Crystal  Symmetry  Method  Result
Nb3ICl7  P3m1  r2SCAN+rVV10  m*_DOS (electrons) 7.5 mₑ; effective density of states in the conduction band at 300 K 5.2e+20 cm⁻³; gap to the next-higher conduction band in the same spin channel 0.19 eV; hole mass 5.2 mₑ; hole density-of-states effective mass 3.9 mₑ; valence band effective density of states N_v at 300 K 1.9e+20 cm⁻³
ordered Mg1.5Zn1.5As2  Cm  r²SCAN  m*_DOS (electrons) 0.20 mₑ; effective density of states in the conduction band at 300 K 2.3e+18 cm⁻³; spacing of the two lowest CBs 0.53 eV; hole mass 0.48 mₑ; hole density-of-states effective mass 0.84 mₑ; valence band effective density of states N_v at 300 K 1.9e+19 cm⁻³
Mn3OF5  C2/m  r2SCAN+U  m*_DOS (electrons) 2.3 mₑ; effective density of states in the conduction band at 300 K 9e+19 cm⁻³; gap to the next-higher conduction band in the same spin channel 0.79 eV; energy distance to the bottom of the conduction band of opposite spin 2.58 eV; hole mass 3.6 mₑ; hole density-of-states effective mass 5.0 mₑ
Cs5AgF6  C2/m  r²SCAN  m*_DOS (electrons) 0.58 mₑ; effective density of states in the conduction band at 300 K 1.1e+19 cm⁻³; spacing of the two lowest CBs 1.79 eV; hole density-of-states effective mass 25 mₑ; valence band effective density of states N_v at 300 K 3.2e+21 cm⁻³; E(VB) − E(VB−1) 0.76 eV
YScSe3  Pnma  r²SCAN  m*_DOS (electrons) 2.2 mₑ; effective density of states in the conduction band at 300 K 8.2e+19 cm⁻³; spacing of the two lowest CBs 0.00 eV; hole mass 0.52 mₑ; hole density-of-states effective mass 0.70 mₑ; valence band effective density of states N_v at 300 K 1.5e+19 cm⁻³
Na3Cd2UO6  C2/m  r2SCAN+U  m*_DOS (electrons) 0.50 mₑ; effective density of states in the conduction band at 300 K 8.8e+18 cm⁻³; gap to the next-higher conduction band in the same spin channel 0.92 eV; energy distance to the bottom of the conduction band of opposite spin 0.02 eV; hole density-of-states effective mass 31 mₑ; valence band effective density of states N_v at 300 K 4.3e+21 cm⁻³
NaTiSbO5  C2/c  r²SCAN  m*_DOS (electrons) 1.4 mₑ; effective density of states in the conduction band at 300 K 4e+19 cm⁻³; spacing of the two lowest CBs 1.23 eV; hole mass 5.4 mₑ; hole density-of-states effective mass 9.4 mₑ; valence band effective density of states N_v at 300 K 7.2e+20 cm⁻³
monoclinic sodium closo-dodecaborate  -  r²SCAN  m*_DOS (electrons) 0.55 mₑ; effective density of states in the conduction band at 300 K 1e+19 cm⁻³; spacing of the two lowest CBs 0.77 eV; hole mass 7.7 mₑ; hole density-of-states effective mass 18 mₑ; valence band effective density of states N_v at 300 K 1.9e+21 cm⁻³
rhenium dioxide trifluoride (ReO2F3)  P2_1/c  r2SCAN+rVV10  m*_DOS (electrons) 31 mₑ; effective density of states in the conduction band at 300 K 4.3e+21 cm⁻³; spacing of the two lowest CBs 0.00 eV; hole mass 29 mₑ; hole density-of-states effective mass 19 mₑ; valence band effective density of states N_v at 300 K 2.1e+21 cm⁻³
lead tetrafluoride (PbF4)  I4/mmm  r2SCAN+rVV10  m*_DOS (electrons) 0.65 mₑ; effective density of states in the conduction band at 300 K 1.3e+19 cm⁻³; hole mass 6.7 mₑ; hole density-of-states effective mass 13 mₑ; valence band effective density of states N_v at 300 K 1.2e+21 cm⁻³; E(VB) − E(VB−1) 0.00 eV
LaCuS2  P2_1/c  r²SCAN  m*_DOS (electrons) 0.74 mₑ; effective density of states in the conduction band at 300 K 1.6e+19 cm⁻³; spacing of the two lowest CBs 0.56 eV; hole mass 0.65 mₑ; hole density-of-states effective mass 0.84 mₑ; valence band effective density of states N_v at 300 K 1.9e+19 cm⁻³
Rb2SrUTe4  P2/m  r2SCAN+rVV10  m*_DOS (electrons) 3.1 mₑ; effective density of states in the conduction band at 300 K 1.3e+20 cm⁻³; gap to the next-higher conduction band in the same spin channel 0.27 eV; energy distance to the bottom of the conduction band of opposite spin 1.11 eV; hole mass 1.1 mₑ; hole density-of-states effective mass 1.2 mₑ
UP2O8I  C2/m  r²SCAN  m*_DOS (electrons) 6.3 mₑ; effective density of states in the conduction band at 300 K 4e+20 cm⁻³; gap to the next-higher conduction band in the same spin channel 0.05 eV; hole mass 5.8 mₑ; hole density-of-states effective mass 6.6 mₑ; valence band effective density of states N_v at 300 K 4.2e+20 cm⁻³
FrGaHP3O10  C2  r²SCAN  m*_DOS (electrons) 0.47 mₑ; effective density of states in the conduction band at 300 K 8.1e+18 cm⁻³; spacing of the two lowest CBs 1.69 eV; hole mass 10 mₑ; hole density-of-states effective mass 15 mₑ; valence band effective density of states N_v at 300 K 1.5e+21 cm⁻³
K2InI3  Immm  r2SCAN+rVV10  m*_DOS (electrons) 2.0 mₑ; effective density of states in the conduction band at 300 K 7.2e+19 cm⁻³; spacing of the two lowest CBs 0.07 eV; hole mass 0.73 mₑ; hole density-of-states effective mass 4.2 mₑ; valence band effective density of states N_v at 300 K 2.2e+20 cm⁻³
Rb3SF  P4/mbm  r2SCAN+rVV10  m*_DOS (electrons) 0.33 mₑ; effective density of states in the conduction band at 300 K 4.8e+18 cm⁻³; spacing of the two lowest CBs 1.28 eV; hole mass 3.3 mₑ; hole density-of-states effective mass 6.2 mₑ; valence band effective density of states N_v at 300 K 3.9e+20 cm⁻³
Tl2Ag2ZrS4  C2/m  r²SCAN  m*_DOS (electrons) 1.2 mₑ; effective density of states in the conduction band at 300 K 3.2e+19 cm⁻³; spacing of the two lowest CBs 0.53 eV; hole mass 0.85 mₑ; hole density-of-states effective mass 1.6 mₑ; valence band effective density of states N_v at 300 K 5e+19 cm⁻³
RbKMn2Br6  C2/c  r2SCAN+U+rVV10  m*_DOS (electrons) 0.50 mₑ; effective density of states in the conduction band at 300 K 8.8e+18 cm⁻³; gap to the next-higher conduction band in the same spin channel 0.29 eV; hole mass 14 mₑ; hole density-of-states effective mass 9.3 mₑ; valence band effective density of states N_v at 300 K 7.1e+20 cm⁻³
Ba3GeO5  P4/ncc  r²SCAN  m*_DOS (electrons) 0.44 mₑ; effective density of states in the conduction band at 300 K 7.4e+18 cm⁻³; spacing of the two lowest CBs 0.15 eV; hole mass 1.5 mₑ; hole density-of-states effective mass 9.2 mₑ; valence band effective density of states N_v at 300 K 7e+20 cm⁻³
Cu2ZnF6  Pnnm  r²SCAN  m*_DOS (electrons) 29 mₑ; effective density of states in the conduction band at 300 K 4e+21 cm⁻³; gap to the next-higher conduction band in the same spin channel 0.00 eV; hole mass 11 mₑ; hole density-of-states effective mass 11 mₑ; valence band effective density of states N_v at 300 K 9.7e+20 cm⁻³
FePdF6  R-3  r2SCAN+U  m*_DOS (electrons) 3.2 mₑ; effective density of states in the conduction band at 300 K 1.4e+20 cm⁻³; gap to the next-higher conduction band in the same spin channel 1.68 eV; energy distance to the bottom of the conduction band of opposite spin 0.86 eV; hole mass 1.9 mₑ; hole density-of-states effective mass 1.6 mₑ
CaGa2I6  R3  r2SCAN+rVV10  m*_DOS (electrons) 4.0 mₑ; effective density of states in the conduction band at 300 K 2e+20 cm⁻³; spacing of the two lowest CBs 0.47 eV; hole mass 2.3 mₑ; hole density-of-states effective mass 4.3 mₑ; valence band effective density of states N_v at 300 K 2.3e+20 cm⁻³
C3H6S4  P2_1/c  r2SCAN+rVV10  m*_DOS (electrons) 5.7 mₑ; effective density of states in the conduction band at 300 K 3.4e+20 cm⁻³; spacing of the two lowest CBs 0.00 eV; hole mass 3.9 mₑ; hole density-of-states effective mass 5.3 mₑ; valence band effective density of states N_v at 300 K 3.1e+20 cm⁻³
FrLiCdS2  I-4m2  r2SCAN+rVV10  m*_DOS (electrons) 0.24 mₑ; effective density of states in the conduction band at 300 K 2.9e+18 cm⁻³; spacing of the two lowest CBs 1.57 eV; hole mass 1.4 mₑ; hole density-of-states effective mass 1.4 mₑ; valence band effective density of states N_v at 300 K 4.3e+19 cm⁻³
PtSi3As2  P1  r²SCAN  m*_DOS (electrons) 0.36 mₑ; effective density of states in the conduction band at 300 K 5.4e+18 cm⁻³; spacing of the two lowest CBs 0.77 eV; hole mass 0.32 mₑ; hole density-of-states effective mass 0.70 mₑ; valence band effective density of states N_v at 300 K 1.5e+19 cm⁻³
Rb2TlMn2F7  I4/mmm  r2SCAN+U  m*_DOS (electrons) 2.7 mₑ; effective density of states in the conduction band at 300 K 1.1e+20 cm⁻³; gap to the next-higher conduction band in the same spin channel 0.00 eV; hole mass 42 mₑ; hole density-of-states effective mass 29 mₑ; valence band effective density of states N_v at 300 K 3.9e+21 cm⁻³
(NH4)2Co(SO4)2·6H2O  P2_1/c  r2SCAN+U+rVV10  m*_DOS (electrons) 23 mₑ; effective density of states in the conduction band at 300 K 2.8e+21 cm⁻³; gap to the next-higher conduction band in the same spin channel 0.00 eV; energy distance to the bottom of the conduction band of opposite spin 0.74 eV; hole density-of-states effective mass 17 mₑ; valence band effective density of states N_v at 300 K 1.8e+21 cm⁻³
C12H14B2F8N2  P2_1/c  r2SCAN+rVV10  m*_DOS (electrons) 16 mₑ; effective density of states in the conduction band at 300 K 1.7e+21 cm⁻³; spacing of the two lowest CBs 0.00 eV; hole mass 4.7 mₑ; hole density-of-states effective mass 5.3 mₑ; valence band effective density of states N_v at 300 K 3e+20 cm⁻³
K2SnF6·H2O  Fddd  r²SCAN  m*_DOS (electrons) 0.72 mₑ; effective density of states in the conduction band at 300 K 1.5e+19 cm⁻³; spacing of the two lowest CBs 0.85 eV; hole density-of-states effective mass 31 mₑ; valence band effective density of states N_v at 300 K 4.3e+21 cm⁻³; E(VB) − E(VB−1) 0.00 eV
Ca2As3  P2/c  r²SCAN  m*_DOS (electrons) 0.60 mₑ; effective density of states in the conduction band at 300 K 1.2e+19 cm⁻³; spacing of the two lowest CBs 0.44 eV; hole mass 0.62 mₑ; hole density-of-states effective mass 0.99 mₑ; valence band effective density of states N_v at 300 K 2.5e+19 cm⁻³
Cs2PrBiS4  P2/m  r2SCAN+rVV10  m*_DOS (electrons) 0.58 mₑ; effective density of states in the conduction band at 300 K 1.1e+19 cm⁻³; spacing of the two lowest CBs 0.37 eV; hole mass 0.68 mₑ; hole density-of-states effective mass 0.87 mₑ; valence band effective density of states N_v at 300 K 2e+19 cm⁻³
PbCu2(SeO3)3  P-1  r²SCAN  m*_DOS (electrons) 13 mₑ; effective density of states in the conduction band at 300 K 1.2e+21 cm⁻³; gap to the next-higher conduction band in the same spin channel 0.17 eV; hole mass 41 mₑ; hole density-of-states effective mass 12 mₑ; valence band effective density of states N_v at 300 K 1e+21 cm⁻³